Task: estimate the r²SCAN+U result for Pb₃Cu₃P₄O₁₆ (C2/c, no. 15).
Answer: number of electrons in occupied 6s states per Pb atom 1.9, occupied Pb 6s band center relative to the valence band maximum -4.94 eV, number of electrons in occupied 6p states per Pb atom 0.8, occupied Pb 6p band center relative to the valence band maximum -3.62 eV, number of electrons in occupied 3d states per Cu atom 9.2 and occupied Cu 3d band center relative to the valence band maximum -3.38 eV

Q: What does r²SCAN give for GaAuBa (P6₃/mmc, no. 194)?
A: The number of electrons in occupied 4p states per Ga atom is 2.7 and the occupied Ga 4p band center relative to the Fermi level is -2.02 eV.

Task: estimate the r²SCAN+rVV10 result for C₅H₃CuN₅O₂ (C2/c, no. 15).
Answer: number of electrons in occupied 2p states per N atom 3.2, occupied N 2p band center relative to the valence band maximum -5.61 eV, number of electrons in occupied 1s states per H atom 0.6 and occupied H 1s band center relative to the valence band maximum -6.97 eV

Task: estimate the r²SCAN result for Ca3Au4Si2 (C2/m).
Answer: number of electrons in occupied 5d states per Au atom 9.7, occupied Au 5d band center relative to the Fermi level -4.95 eV, number of electrons in occupied 3p states per Si atom 3.6 and occupied Si 3p band center relative to the Fermi level -2.72 eV

Q: What does r²SCAN give for SnAuYCa (F4̄3m, no. 216)?
A: The number of electrons in occupied 5p states per Sn atom is 3.6 and the occupied Sn 5p band center relative to the Fermi level is -2.28 eV.

Q: What does r²SCAN give for SnAgLa₂ (P2₁/m, no. 11)?
A: The number of electrons in occupied 5d states per La atom is 2.1, the occupied La 5d band center relative to the Fermi level is -1.61 eV, the number of electrons in occupied 4f states per La atom is 0.1, the occupied La 4f band center relative to the Fermi level is -1.29 eV, the number of electrons in occupied 4d states per Ag atom is 9.7 and the occupied Ag 4d band center relative to the Fermi level is -5.10 eV.

Task: estimate the r²SCAN result for NiLaAs₂ (P4/nmm, no. 129).
Answer: number of electrons in occupied 5d states per La atom 2.2, number of electrons in occupied 4f states per La atom 0.2, occupied La 4f band center relative to the Fermi level -1.88 eV, number of electrons in occupied 3d states per Ni atom 8.9, occupied Ni 3d band center relative to the Fermi level -1.97 eV and number of electrons in occupied 4s states per As atom 1.6

Task: estimate the r²SCAN+rVV10 result for NH₄OCl (P2₁/c, no. 14).
Answer: number of electrons in occupied 2p states per N atom 3.5, occupied N 2p band center relative to the valence band maximum -7.76 eV, number of electrons in occupied 1s states per H atom 0.4, occupied H 1s band center relative to the valence band maximum -6.94 eV, number of electrons in occupied 3p states per Cl atom 5.7 and occupied Cl 3p band center relative to the valence band maximum -0.68 eV

Q: What does r²SCAN+rVV10 give for Cs2AgYI6 (Fm-3m)?
A: The number of electrons in occupied 5p states per Cs atom is 6.0, the occupied Cs 5p band center relative to the valence band maximum is -7.64 eV, the number of electrons in occupied 4d states per Ag atom is 9.9, the occupied Ag 4d band center relative to the valence band maximum is -2.65 eV, the number of electrons in occupied 4d states per Y atom is 1.8 and the number of electrons in occupied 5p states per I atom is 5.5.

Q: What does r²SCAN+rVV10 give for RbTlPb2I6 (R3)?
A: The number of electrons in occupied 4p states per Rb atom is 6.0, the occupied Rb 4p band center relative to the valence band maximum is -10.37 eV, the number of electrons in occupied 6s states per Tl atom is 2.0, the occupied Tl 6s band center relative to the valence band maximum is -4.15 eV, the number of electrons in occupied 6p states per Tl atom is 0.9 and the number of electrons in occupied 6s states per Pb atom is 2.0.

Q: What does r²SCAN give for RuNb₂Ta (F4̄3m, no. 216)?
A: The number of electrons in occupied 5d states per Ta atom is 3.8, the occupied Ta 5d band center relative to the Fermi level is -2.31 eV, the number of electrons in occupied 4d states per Nb atom is 4.3, the occupied Nb 4d band center relative to the Fermi level is -2.11 eV, the number of electrons in occupied 4d states per Ru atom is 7.2 and the occupied Ru 4d band center relative to the Fermi level is -2.92 eV.

Task: estimate the r²SCAN result for Sc4PdGa3 (Pmm2).
Answer: number of electrons in occupied 4p states per Ga atom 2.6 and occupied Ga 4p band center relative to the Fermi level -2.36 eV

Task: estimate the r²SCAN+rVV10 result for GdBr₂F (P6₃/mmc, no. 194).
Answer: number of electrons in occupied 2p states per F atom 5.5 and occupied F 2p band center relative to the valence band maximum -4.92 eV

Q: What does r²SCAN+rVV10 give for Bi₃Rh₂Ca₃ (Cmcm, no. 63)?
A: The number of electrons in occupied 4d states per Rh atom is 8.7, the occupied Rh 4d band center relative to the Fermi level is -2.08 eV, the number of electrons in occupied 6s states per Bi atom is 1.8, the occupied Bi 6s band center relative to the Fermi level is -11.27 eV, the number of electrons in occupied 6p states per Bi atom is 4.0 and the occupied Bi 6p band center relative to the Fermi level is -2.97 eV.

Task: estimate the r²SCAN result for Ru₂NbY (Fm3̄m, no. 225).
Answer: number of electrons in occupied 4d states per Y atom 2.2, occupied Y 4d band center relative to the Fermi level -2.99 eV, number of electrons in occupied 4d states per Nb atom 3.9, occupied Nb 4d band center relative to the Fermi level -2.86 eV, number of electrons in occupied 4d states per Ru atom 7.3 and occupied Ru 4d band center relative to the Fermi level -2.72 eV

Q: What does r²SCAN+rVV10 give for C₁₆H₁₆N₆O₈ (C2, no. 5)?
A: The number of electrons in occupied 2p states per N atom is 3.0 and the occupied N 2p band center relative to the valence band maximum is -6.79 eV.